Simulation summary

Compound & Space group & Functional & Remark & Formation energy [eV/atom] \\
\hline
BaNbO$_{6}$SrTi & F-43m, No. 216 & HSE06 hybrid DFT & doubtful: it includes the strain energy of another functional's geometry & -3.08 \\
ordered Hf$_{1.25}$Zr$_{0.75}$O & Cm, No. 8 & DFT-LDA & doubtful: it includes the strain energy of another functional's geometry & -2.08 \\
CaCu$_{2}$In & Pmma, No. 51 & DFT-LDA & doubtful: it includes the strain energy of another functional's geometry & -0.27 \\
RbK2NaI4 & P2/m & PET-MAD-S 1.6 (machine-learned potential) & - & -1.76 \\
Ba$_{2}$CaSb$_{2}$Sc & P-4m2, No. 115 & r²SCAN+SOC & - & -0.92 \\
Co4S3OCl4 & P3m1 & GGA-PBEsol & doubtful: it includes the strain energy of another functional's geometry & -0.62 \\
P$_{3}$S$_{3}$Tl$_{5}$ & Pmm2, No. 25 & rSCAN & doubtful: it includes the strain energy of another functional's geometry & 0.02 \\
BaCdO$_{4}$Sn & Pmc2$_{1}$, No. 26 & HSE06 hybrid DFT & doubtful: it includes the strain energy of another functional's geometry & -1.79 \\